First-principles data

Calculations on Co_i in NNb2 [P-31m] with r2SCAN meta-GGA yield a QTAIM atomic charge q(Co) of -1.03 e, a local magnetic moment on Co of 0.0 μB, a relaxation volume of 10.2 Å^3, a shortest Co-Nb interatomic distance of 2.30 Å and a shortest Co-N interatomic distance of 2.58 Å.
Calculations on one Zr atom on free-standing pristine monolayer 1T-PtSe2 with r2SCAN+rVV10 (remark: not checked against measurements) yield an activation energy for penetration of the sheet from its lowest-energy site of 3.62 eV.
Calculations on the gas-phase electron-impact dissociative ionization TaO2(OH) + e⁻ → OH⁺ + TaO2 + 2e⁻ with r2SCAN-D4//ωB97X-D3(BJ) (remark: not checked against measurements) yield a thermodynamic threshold energy at 0 K of 17.85 eV.
Calculations on gaseous BH2 with PBE0-D3(BJ) yield a μ of 0.50 D, an E_HOMO of -6.16 eV, a calculated HOMO/LUMO gap, ΔEH-L of 3.82 eV, a ZPVE of 37.8 kJ/mol, a S⦵(298 K) of 194 J/(mol K) and a harmonic wavenumber of the strongest infrared band of 2755 1/cm.
With r2SCAN meta-GGA, we obtain for Cu2GeS3 [Imm2] (DFT-r2SCAN optimised structure, a0 < c0 < b0) (remark: its Fermi surface is small, so slight doping could change this greatly; it has a gap, or nearly one, in some functional, so may be no metal) a ⟨vF⟩ of 2.30 ×10⁵ m/s.
With transition-state theory on rev-vdW-DF2//r2SCAN+rVV10, we obtain for the reaction [C4H9O3P]H* + HfCl4 → [C4H9O3P]HfCl3* + HCl at a full inhibitor layer of butylphosphonic acid (bound by BuPO3H2 → PC4H10O3* + ½ H2; 5.6 per nm²) on bare TiN(100) surface (1.78 nm² supercell, gas pressure 10 Pa) (remark: not checked against measurements; from a constrained structure, not a true saddle; its electronic state is in doubt; the final products' energy is unknown; with estimated vibrations) a log10 of the site-normalised net rate (s⁻¹) at 150 °C, parallel reactions not considered of -59.4, a log10 of the site-normalised net rate (s⁻¹) at 250 °C, parallel reactions not considered of -48.3 and a log10 of the site-normalised net rate (s⁻¹) at 350 °C, parallel reactions not considered of -40.7.
Calculations on O on N's site in a stack of monoclinic HfO2(010) between TiN(001) electrodes (in the electrode's outer plane at interface 1, at a site bonded to 5 Ti, 9.4×10¹³ per cm²) with HSE06 hybrid DFT (remark: one site in one model) yield a Bader partial charge of O of -1.43 e.
Calculations on the gas-phase DI process e⁻ + IrCl2(NH2) → 2e⁻ + IrCl2⁺ + NH2 with PBE0-D3(BJ)//ωB97X-D3(BJ) (remark: not checked against measurements) yield a thermodynamic threshold energy at 0 K of 12.47 eV.
With LDA + Kubo-Greenwood on PBEsol geometries, we obtain for C atoms randomly occupying interstitial sites in Ru [P6_3/mmc] (defect-to-lattice-site ratio 12.0:100, frozen ions, orientationally averaged) (remark: not checked against measurements) a residual resistivity ρ0 of 40.2 uOhm cm and a residual resistivity per unit defect concentration of 3.4 μΩ cm per % of sites.
With rev-vdW-DF2, we obtain for the band of the Si-H stretch of SiH bonded to three Si (2 modes per cell) at the reacting site before the step Si-H* + HfI4 → Si-HfI3* + HI on Si(100)-(2×1) with the dangling bond of each dimer atom saturated by H (in-plane cell area of 1.2 nm²) an intensity-weighted band centre (harmonic) of 2081 1/cm.
With ωB97X-D3(BJ), we obtain for Ni(TMEDA)Cl2 + SiH2Cl2 → NiH(TMEDA)Cl + SiHCl3 (ligand exchange, gas phase) (tmeda: tetramethylethylenediamine) (remark: a ground state's spin is unsure) a ΔS_rxn at 298 K and 1 bar of 4.4 J/(mol K) and a reaction zero-point energy change ΔE_ZPE of -4.4 kJ/mol.
With DFT-LDA, we obtain for Sc-substituted wurtzite GaN (58.3% cation-site substitution) (fully relaxed, single Sc28Ga20N48 SQS, single domain) (remark: not checked against measurements) an e33 of 4.74 C m⁻², an e31 of -0.95 C m⁻², an e15 of -0.10 C m⁻² and an effective piezoelectric stress coefficient e31,f of a clamped film of -5.99 C m⁻².
With PBEsol + Boltzmann transport with a constant mean free path, we obtain for D022 Al3Ta (at the r2SCAN equilibrium geometry) (remark: not checked against measurements) a transverse orbital magnetoresistance Δρ/ρ at Bλ = 100 T nm (averaged over three axes) of 2.7 %, a transverse orbital magnetoresistance Δρ/ρ at Bλ = 1000 T nm (averaged over three axes) of 86 %, a relative resistivity change from orbital motion in a longitudinal magnetic field, averaged over three axes at Bℓ = 100 T nm of 0.77 % and a relative resistivity change from orbital motion in a longitudinal magnetic field, averaged over three axes at Bℓ = 1000 T nm of 9.1 %.
Calculations on Cl_P in cubic BP (q = +2, no scattering by free electrons or holes) with PBEsol (partly with r2SCAN force constants) + T-matrix and Boltzmann transport (remark: the same calculation in r2SCAN missed its lab check on dopants that give free carriers; from a small supercell, whose images affect the defect strongly) yield a lattice contribution to the thermal conductivity at 300 K with 1 × 10¹⁷ defects per cm³ of 492 W m⁻¹ K⁻¹, a κph (T = 300 K, n_def = 1 × 10¹⁸ cm⁻³) of 465 W m⁻¹ K⁻¹, a kL (300 K, defect conc. 1e19 cm⁻³) of 355 W m⁻¹ K⁻¹, a lattice thermal conductivity at 300 K for a defect concentration of 1 × 10²⁰ cm⁻³ of 178 W m⁻¹ K⁻¹ and a κ_lat(300 K) at a defect concentration of 1×10²¹ cm⁻³ of 65.5 W m⁻¹ K⁻¹.
With ωB97M-V//ωB97X-D3(BJ), we obtain for the NbCl3(NCO) + Cl⁺ + 2e⁻ channel in the electron ionization of gas-phase NbCl4(NCO) (remark: not checked against measurements) a thermodynamic threshold energy at 0 K of 15.82 eV.
With r2SCAN+rVV10, we obtain for HfCl4 adsorbed on a full inhibitor layer of butylphosphonic acid (bound by BuPO3H2 + OH* → PC4H10O3* + H2O; 3.4 per nm²), less one molecule per cell, on OH-terminated amorphous SiO2 (4.1 OH nm⁻²) (A = 1.45 nm² per cell) (remark: not checked against measurements; one patch of a glass that a learned potential made; the slab has a lower form) a non-dissociative adsorption energy (negative if bound) of -2.31 eV.